Computed values

a collision-limit estimate on CCSD(T)//PBE0-D3(BJ) predicts that the gas-phase reaction ZrCl2 → ZrCl + Cl (remark: not checked against measurements; a ground state's spin is unsure; spin-orbit coupling is treated only roughly) has an upper limit of log10 k∞ (k∞ in s⁻¹) at 200 °C of -42.4, an upper limit of log10 k∞ (k∞ in s⁻¹) at 300 °C of -32.2 and an upper limit of log10 k∞ (k∞ in s⁻¹) at 400 °C of -25.0.
a collision-limit estimate on ωB97M-V//PBE0-D3(BJ) predicts that the gas-phase reaction TiHCl3 → TiHCl2 + Cl (remark: not checked against measurements) has an upper limit of log10 k∞ (k∞ in s⁻¹) at 200 °C of -25.6, an upper limit of log10 k∞ (k∞ in s⁻¹) at 300 °C of -18.1 and an upper limit of log10 k∞ (k∞ in s⁻¹) at 400 °C of -12.9.
a collision-limit estimate on r²SCAN-D4//PBE0-D3(BJ) gives the gas-phase reaction BMe(OH)2 → B(OH)2 + Me (remark: not checked against measurements) an upper limit of log10 k∞ (k∞ in s⁻¹) at 200 °C of -27.0, an upper limit of log10 k∞ (k∞ in s⁻¹) at 300 °C of -19.1 and an upper limit of log10 k∞ (k∞ in s⁻¹) at 400 °C of -13.6.
a collision-limit estimate on PBE0-D3(BJ) gives the gas-phase reaction Ti(nPr)(OMe)3 → Ti(OMe)3 + nPr (remark: not checked against measurements) an upper limit of log10 k∞ (k∞ in s⁻¹) at 200 °C of -2.2, an upper limit of log10 k∞ (k∞ in s⁻¹) at 300 °C of 2.0 and an upper limit of log10 k∞ (k∞ in s⁻¹) at 400 °C of 4.9.
a collision-limit estimate on r²SCAN-D4//PBE0-D3(BJ) predicts that the gas-phase reaction IrCp(CO)(thf) → IrCp(thf) + CO (thf: tetrahydrofuran) (remark: not checked against measurements) has an upper limit of log10 k∞ (k∞ in s⁻¹) at 200 °C of -14.1, an upper limit of log10 k∞ (k∞ in s⁻¹) at 300 °C of -8.4 and an upper limit of log10 k∞ (k∞ in s⁻¹) at 400 °C of -4.3.
a collision-limit estimate on CCSD(T)//PBE0-D3(BJ) predicts that the gas-phase reaction Pd(PF3)4 → Pd(PF3)3 + PF3 (remark: not checked against measurements) has an upper limit of log10 k∞ (k∞ in s⁻¹) at 200 °C of 11.5.
a collision-limit estimate on ωB97M-V//PBE0-D3(BJ) gives the gas-phase reaction SnHCl3 → SnHCl2 + Cl (remark: not checked against measurements) an upper limit of log10 k∞ (k∞ in s⁻¹) at 200 °C of -23.0, an upper limit of log10 k∞ (k∞ in s⁻¹) at 300 °C of -16.0 and an upper limit of log10 k∞ (k∞ in s⁻¹) at 400 °C of -11.0.
a collision-limit estimate on CCSD(T)//PBE0-D3(BJ) gives the gas-phase reaction SnF3(OH) → SnF2(OH) + F (remark: not checked against measurements) an upper limit of log10 k∞ (k∞ in s⁻¹) at 200 °C of -33.1, an upper limit of log10 k∞ (k∞ in s⁻¹) at 300 °C of -24.3 and an upper limit of log10 k∞ (k∞ in s⁻¹) at 400 °C of -18.1.
a collision-limit estimate on ωB97M(2)//PBE0-D3(BJ) gives the gas-phase reaction AlMe3(NHMe2) → AlMe3 + HNMe2 (remark: not checked against measurements) an upper limit of log10 k∞ (k∞ in s⁻¹) at 200 °C of 5.9, an upper limit of log10 k∞ (k∞ in s⁻¹) at 300 °C of 8.1 and an upper limit of log10 k∞ (k∞ in s⁻¹) at 400 °C of 9.6.
a collision-limit estimate on CCSD(T)//PBE0-D3(BJ) predicts that the gas-phase reaction [MoCl4]2 → 2 MoCl4 (remark: not checked against measurements; a ground state's spin is unsure) has an upper limit of log10 k∞ (k∞ in s⁻¹) at 200 °C of 12.2.
a collision-limit estimate on ωB97M(2)//PBE0-D3(BJ) predicts that the gas-phase reaction V(vinyl)Cl3 → VCl3 + vinyl (remark: not checked against measurements) has an upper limit of log10 k∞ (k∞ in s⁻¹) at 200 °C of -6.1, an upper limit of log10 k∞ (k∞ in s⁻¹) at 300 °C of -1.8 and an upper limit of log10 k∞ (k∞ in s⁻¹) at 400 °C of 1.2.
a collision-limit estimate on ωB97M-V//PBE0-D3(BJ) gives the gas-phase reaction Fe(acac)2 → Fe(acac) + acac (acac: acetylacetonato) (remark: not checked against measurements; spin-contaminated; a ground state's spin is unsure) an upper limit of log10 k∞ (k∞ in s⁻¹) at 200 °C of -31.3, an upper limit of log10 k∞ (k∞ in s⁻¹) at 300 °C of -22.2 and an upper limit of log10 k∞ (k∞ in s⁻¹) at 400 °C of -15.8.